Simulation summary

We ran harmonic transition-state theory on rev-vdW-DF2 on the reaction Ir(EtCp)(chd)* + O* → Ir(EtCp)* + cyclo[CH(O)CHCH2CH2CHCH]* on Ir(211) (chd: 1,3-cyclohexadiene) (remark: this method missed its lab check on barriers; the path may rise further; the barrier may be too low, as DFT didn't follow the whole path; a much lower path may exist; only an estimate, as no saddle converged) and found that its log10 of the forward rate constant in s⁻¹ at 200 °C, per site at unit coverages is -14.7, its log10 of the forward rate constant in s⁻¹ at 300 °C, per site at unit coverages is -9.6, its log10 of the forward rate constant in s⁻¹ at 400 °C, per site at unit coverages is -6.1 and its base-10 logarithm of the per-site reverse rate constant in s⁻¹ at 300 °C and unit coverages is -8.4.
When Ta(HCl)(NH2)* → Ta(NH2)* + HCl* on the N-terminated ε-TaN(10-11) surface is calculated with harmonic transition-state theory on RPBE//rev-vdW-DF2 (remark: freeing the products takes more than this barrier; the barrier may be far too high, as the path may not begin at the reactant's lowest pose; a reactant or product has no intact minimum; further bonds break past the saddle), the log10 of the forward rate coefficient in s⁻¹ at 200 °C is 8.5, the log10 of the forward rate coefficient in s⁻¹ at 300 °C is 9.1 and the log10 of the forward rate coefficient in s⁻¹ at 400 °C is 9.5.
We ran harmonic transition-state theory on optB88-vdW//rev-vdW-DF2 on the elementary step SiF3CH3* → CH3* + SiF3* on Si-terminated PtSi(011) (b < a < c setting) (remark: the same calculation in rev-vdW-DF2 missed its lab check on barriers) and found that its log10 of the forward rate coefficient in s⁻¹ at 200 °C is -6.6, its log10 of the forward rate coefficient in s⁻¹ at 300 °C is -3.4, its log10 of the forward rate coefficient in s⁻¹ at 400 °C is -1.2, its base-10 logarithm of the per-site reverse rate constant in s⁻¹ at 300 °C and unit coverages is -11.8 and its log10 of the reaction probability per incident gas molecule at 300 °C is -15.8.
We ran harmonic transition-state theory on RPBE//rev-vdW-DF2 on the dissociation of adsorbed CH3NH2 into adsorbed CH2NH2 and H on Ru(10-11) and found that its log10 of the forward rate coefficient in s⁻¹ at 200 °C is 5.2, its log10 of the forward rate coefficient in s⁻¹ at 300 °C is 6.4, its log10 of the forward rate coefficient in s⁻¹ at 400 °C is 7.3, its base-10 logarithm of the per-site reverse rate constant in s⁻¹ at 300 °C and unit coverages is 5.8 and its log10 of the reaction probability per incident gas molecule at 300 °C is -4.2.
When the reaction TiBr4* → TiBr3* + Br* on Si-terminated C49-TiSi2(021) (axes a < c < b) is calculated with harmonic transition-state theory on r²SCAN+rVV10//rev-vdW-DF2 (remark: the same calculation in rev-vdW-DF2 missed its lab check on barriers; DFT didn't follow the whole path), the log10 of the forward rate coefficient in s⁻¹ at 200 °C is 11.8, the log10 of the forward rate coefficient in s⁻¹ at 300 °C is 11.9, the log10 of the forward rate coefficient in s⁻¹ at 400 °C is 11.9 and the log10 of the reaction probability per incident gas molecule at 300 °C is -0.6.
We ran harmonic transition-state theory on optB88-vdW//rev-vdW-DF2 on the surface reaction AlHBr* → AlH* + Br* on the Al-terminated γ-TiAl(110) surface (remark: the same calculation in rev-vdW-DF2 missed its lab check on barriers) and found that its log10 of the forward rate coefficient in s⁻¹ at 200 °C is 10.9, its log10 of the forward rate coefficient in s⁻¹ at 300 °C is 11.2, its log10 of the forward rate coefficient in s⁻¹ at 400 °C is 11.5 and its base-10 logarithm of the per-site reverse rate constant in s⁻¹ at 300 °C and unit coverages is 11.7.
We ran harmonic transition-state theory on optB88-vdW//rev-vdW-DF2 on the reaction CH3C(O)CC(CH3)O* → CH3CCC(CH3)O* + O* on Ru/Si-terminated CsCl-type RuSi(110) (remark: the same calculation in rev-vdW-DF2 missed its lab check on barriers) and found that its log10 of the forward rate coefficient in s⁻¹ at 200 °C is 0.5, its log10 of the forward rate coefficient in s⁻¹ at 300 °C is 2.5, its log10 of the forward rate coefficient in s⁻¹ at 400 °C is 4.0 and its base-10 logarithm of the per-site reverse rate constant in s⁻¹ at 300 °C and unit coverages is 2.7.
When the reaction AlH(CH3)* → AlH* + CH3* on Al-terminated θ-CuAl2(001) is calculated with harmonic transition-state theory on r²SCAN+rVV10//rev-vdW-DF2 (remark: the same calculation in rev-vdW-DF2 missed its lab check on barriers), the log10 of the forward rate coefficient in s⁻¹ at 200 °C is 7.5, the log10 of the forward rate coefficient in s⁻¹ at 300 °C is 8.3, the log10 of the forward rate coefficient in s⁻¹ at 400 °C is 8.8 and the base-10 logarithm of the per-site reverse rate constant in s⁻¹ at 300 °C and unit coverages is 9.7.